Computed values

Task: estimate the optB88-vdW//rev-vdW-DF2 result for the reaction HCl* → Cl* + H* on Al/Sc-terminated Al3Sc(111) precovered with 8.6 Cl per nm² (1.16 nm² cell) (remark: not checked against measurements).
Answer: reaction energy with each species adsorbed separately -1.40 eV

Task: estimate the optB88-vdW//rev-vdW-DF2 result for the reaction N2H4* + CH3O* → CH3OH* + NH2NH* on N-terminated ε-TaN(10-11) (remark: not checked against measurements).
Answer: reaction energy with each species adsorbed separately 0.35 eV

Task: estimate the optB88-vdW//r2SCAN+rVV10 result for the reaction SiMe3(NMe2) → C5H14NSi* + H* (by C-H scission; SiMe3(NMe2) = (dimethylamino)trimethylsilane) on non-crystalline RuO2 skin on Ru(0001) carrying 3.8 OH groups per nm² (native oxide of ruthenium, modelled) (1.57 nm² cell) (remark: not checked against measurements; its electronic state is in doubt; one patch of a glass that a learned potential made).
Answer: energy change of reaction from isolated reactants to adsorbed products -2.14 eV

Task: estimate the HSE06-D3(BJ)//r2SCAN+rVV10 result for the reaction F* + H* → HF(g) (recombinative desorption) at two neighbouring atoms of a step's edge (C-F and C-H) on otherwise hydrogen-terminated 4H-SiC(0001) surface with steps one bilayer high (2.62 nm² cell) (remark: not checked against measurements; its electronic state is in doubt; other bonds change too; the surface rearranged as it relaxed).
Answer: reaction energy ΔE before by-product desorption, products adsorbed 2.46 eV and desorption energy of the gaseous product 0.20 eV

Q: What does optB88-vdW//r2SCAN+rVV10 give for the reaction [C6H17N2Si]* + HfCl4 → Cl* + [C6H17N2Si]HfCl3* at a full inhibitor layer of bis(dimethylamino)dimethylsilane (bound by SiMe2(NMe2)2 → SiC6H17N2* + ½ H2; 2.0 per nm²) on bare Mo(110) (1.54 nm² cell) (remark: not checked against measurements)?
A: The energy change of reaction from isolated reactants to adsorbed products is -0.96 eV.

Task: estimate the rev-vdW-DF2 result for the reaction CNH* → CN* + H* on Si-terminated C49-TiSi2(021) (axes a < c < b) (remark: not checked against measurements).
Answer: reaction energy with each species adsorbed separately -0.05 eV

Q: What does r2SCAN+rVV10 give for the ligand transfer F* + Hhfac → hfac* + HF, which hands hfac to the added Hf atom (originally bonded to 6 F) on HfF4(100) with one added HfF4 unit (1.52 nm² cell) (remark: not checked against measurements; the product has a lower form)?
A: The reaction energy from the separated reactants to the separated products is -0.27 eV and the product desorption energy is 0.58 eV.

Task: estimate the r2SCAN+rVV10 result for the reaction [C2H3O2]* + MoO2Cl2 → Cl* + [C2H3O2]MoO2Cl at a full inhibitor layer of acetic acid (bound by AcOH + NH2* → C2H3O2* + NH3; 4.3 per nm²) on amorphous Si3N4 with 4.3 NH2 and 4.3 NH per nm² (1.16 nm² cell) (remark: not checked against measurements; its edge-sharing tetrahedra may be unusually reactive; one patch of a glass that a learned potential made; the slab has a lower form).
Answer: reaction energy from the separated reactants to the separated products 0.41 eV

Task: estimate the RPBE//rev-vdW-DF2 result for the reaction Al(CH3)3I* + Cu* → Al(CH3)2I* + Cu(CH3)* on Al-terminated θ-CuAl2(001) (remark: this method puts whole depositions too far uphill; the surface itself rearranges).
Answer: reaction energy with each species adsorbed separately -0.39 eV

Q: What does rev-vdW-DF2 give for the conversion of adsorbed CH2CH2OH and adsorbed oxygen into adsorbed CHCH2OH and adsorbed OH on Ru(0001) (remark: not checked against measurements)?
A: The reaction energy with each species adsorbed separately is 0.46 eV.

Q: What does optB88-vdW//rev-vdW-DF2 give for the conversion of cyclo[CH2CH2CH2CH2CH2CH2CH2CH2]* to cyclo[CH2CH2CH2CH2CH2CH2CH2CH]* + H* over PtSi(011) (Si-terminated, axes chosen so that b < a < c) (remark: not checked against measurements)?
A: The reaction energy with each species adsorbed separately is -0.92 eV.

Task: estimate the r2SCAN on r2SCAN+rVV10 geometries result for the reaction Si-H + HF → Si-F + H2 of one molecule with one Si-H bond in hydrogenated amorphous silicon, with 10% H (modelled as H12Si108) (mean over 3 typical bonds) (remark: the same calculation in r2SCAN+rVV10 missed its lab check on reaction energies; a learned potential made the glass; some cells of the glass have a lower form).
Answer: energy of reaction (referenced to the free gas and pristine glass, with the byproduct desorbed to the gas phase, negative when favorable) -0.96 eV

Task: estimate the r2SCAN+rVV10//rev-vdW-DF2 result for Al(C2H5)2Cl* decomposition to Al(C2H5)Cl* + C2H5* on an Al-terminated γ-TiAl(110) slab (remark: this method puts whole depositions too far uphill; the slab's lower magnetic state isn't used).
Answer: reaction energy with each species adsorbed separately 0.06 eV

Q: What does HSE06-D3(BJ)//r2SCAN+rVV10 give for the reaction [C7H17NO2Si]H* + Ru(EtCp)2 → [C7H17NO2Si]Ru(EtCp)* + EtCpH (Ru(EtCp)2 = bis(ethylcyclopentadienyl)ruthenium) at a full inhibitor layer of (3-aminopropyl)triethoxysilane (bound by APTES + H* → SiC7H18NO2* + C2H6O; 1.4 per nm²) on amorphous SiO2 with 4.1 OH per nm² (1.45 nm² cell) (remark: not checked against measurements; one patch of a glass that a learned potential made; the slab has a lower form)?
A: The energy change of reaction from isolated reactants to adsorbed products is 1.57 eV.

Q: What does RPBE//rev-vdW-DF2 give for conversion of the ring species cyclo[C(CH2CH3)CH2CH2CH2CH]* to cyclo[C(CH2CH3)CH2CH2CHCH]* with release of H* onto Co(0001) (remark: not checked against measurements)?
A: The reaction energy with each species adsorbed separately is -0.04 eV.

Task: estimate the rev-vdW-DF2//r2SCAN+rVV10 result for the reaction HfCl4 → HfCl3* + Cl* at a full inhibitor layer of thiophene (bound by thiophene → C4H4S*; 2.7 per nm²) on bare (110) face of tungsten (1.48 nm² cell) (remark: not checked against measurements).
Answer: energy change of reaction from isolated reactants to adsorbed products -0.48 eV

Task: estimate the rev-vdW-DF2 result for the reaction AlH(Me-amd)* → Al(Me-amd)* + H* on Rh(111) (Me-amd: N,N'-dimethylacetamidinate) (remark: this method puts whole depositions too far uphill).
Answer: reaction energy with each species adsorbed separately -0.01 eV

Task: estimate the r2SCAN+rVV10 result for the reaction [C5H7O2]* + WCl5 → Cl* + [C5H7O2]WCl4* at a full inhibitor layer of acetylacetone (enol) (bound by Hacac → C5H7O2* + ½ H2; 3.4 per nm²) on clean (100)-oriented TiN surface (1.78 nm² cell) (remark: not checked against measurements; other bonds change too).
Answer: energy change of reaction from isolated reactants to adsorbed products -1.20 eV

Q: What does RPBE//rev-vdW-DF2 give for SiClI* → SiI* + Cl* on the Si-terminated tetragonal WSi2(112) surface (remark: not checked against measurements)?
A: The reaction energy with each species adsorbed separately is -0.46 eV.

Q: What does optB88-vdW//rev-vdW-DF2 give for the reaction cyclo[CH(SiH2)CHCHCHCH]* → cyclo[CH(SiH)CHCHCHCH]* + H* on Si-terminated NiSi2(111) (remark: not checked against measurements)?
A: The reaction energy with each species adsorbed separately is 0.12 eV.

Q: What does HSE06-D3(BJ)//r2SCAN+rVV10 give for the reaction OH* + pyrrole → NC4H4* + H2O on a-HfO2 with a surface OH coverage of 6.7 per nm² (1.19 nm² cell) (remark: not checked against measurements; one patch of a glass that a learned potential made)?
A: The energy change of reaction from isolated reactants to adsorbed products is -0.44 eV, the reaction energy from the separated reactants to the separated products is 0.53 eV, the reaction energy from the separated reactants to the separated products, with the surface annealed is 0.02 eV and the desorption energy of the gaseous by-product is 0.97 eV.

Q: What does RPBE//rev-vdW-DF2 give for the reaction Co(iPr-dad)2* → Co(CH3CH(CH3)NCHCNCH(CH3)CH3)(iPr-dad)* + H* on Co/Si-terminated CoSi(100) (iPr-dad: 1,4-diisopropyl-1,4-diazabutadiene) (remark: this method puts whole depositions too far uphill; an adsorbed state has a lower form, perhaps behind a barrier)?
A: The reaction energy with each species adsorbed separately is -1.40 eV.

Q: What does rev-vdW-DF2 give for the reaction Ni(dmap)2* → Ni(CH3N(CH2)CH2CH(CH3)O)(dmap)* + H* on Ni-terminated δ-Ni2Si(100) (axes b < a < c) (dmap: 1-dimethylamino-2-propoxide) (remark: this method puts whole depositions too far uphill)?
A: The reaction energy with each species adsorbed separately is -0.54 eV.

Q: What does RPBE//rev-vdW-DF2 give for the reaction Ir(cyclo[C(CHCH3)CHCHCHCH])* → Ir* + cyclo[C(CHCH3)CHCHCHCH]* on Si-terminated IrSi(011) (axes b < a < c) (remark: this method puts whole depositions too far uphill)?
A: The reaction energy with each species adsorbed separately is 1.73 eV.

Task: estimate the RPBE//rev-vdW-DF2 result for the reaction Al(CH3CH(CH2)CH3)2(Cp)* → Al(CH3CH(CH2)CH3)(Cp)* + CH3CH(CH2)CH3* on Al/Rh-terminated RhAl(110) (remark: this method puts whole depositions too far uphill).
Answer: reaction energy with each species adsorbed separately -0.48 eV

Q: What does r2SCAN+rVV10//rev-vdW-DF2 give for the reaction AlH2Cl* → AlH2* + Cl* on Al/Co-terminated CoAl(110) (remark: this method puts whole depositions too far uphill; the slab's lower magnetic state isn't used)?
A: The reaction energy with each species adsorbed separately is 0.54 eV.

Q: What does optB88-vdW//rev-vdW-DF2 give for the reaction SiBrN(CH3)2* → SiN(CH3)2* + Br* on Si-terminated Mo3Si(110) (remark: not checked against measurements)?
A: The reaction energy with each species adsorbed separately is 0.24 eV.

Task: estimate the RPBE//rev-vdW-DF2 result for the transfer of a cyclo[CCHCHCHCH] ligand from Ta(cyclo[CCHCHCHCH])(CO)4* to the Si-terminated TaSi2(10-12) surface, leaving Ta(CO)4* (remark: this method puts whole depositions too far uphill; the surface itself rearranges).
Answer: reaction energy with each species adsorbed separately -0.81 eV

Task: estimate the optB88-vdW//rev-vdW-DF2 result for acetylacetonate ligand transfer to the Al/Ni-terminated NiAl(110) surface (Al(C2H5)(acac)* → Al(C2H5)* + acac*) (acac: acetylacetonate) (remark: this method puts whole depositions too far uphill).
Answer: reaction energy with each species adsorbed separately 0.86 eV

Task: estimate the RPBE//rev-vdW-DF2 result for the reaction CH2CNH* → CH2CN* + H* on Al-terminated RuAl(100) (remark: not checked against measurements).
Answer: reaction energy with each species adsorbed separately 0.26 eV

Q: What does RPBE//rev-vdW-DF2 give for Mo(NH2)Cl2* dissociation to Mo(NH2)Cl* and Cl* on the Mo/N termination of β-Mo2N(001) (remark: this method puts whole depositions too far uphill; the program warned about an electronic state)?
A: The reaction energy with each species adsorbed separately is -0.20 eV.

Task: estimate the r2SCAN+rVV10 result for the reaction Si-CH3 + CH3OH → Si-OCH3 + CH4 of one molecule with one Si-CH3 bond in organosilicate glass (SiCOH) with two methyl groups to three Si (modelled as Si27C18O45H54) (lowest found in a search over such bonds) (remark: this method missed its lab check on reaction energies; the glass is a bond-switching model).
Answer: energy of reaction (referenced to the free gas and pristine glass, with the byproduct desorbed to the gas phase, negative when favorable) -1.42 eV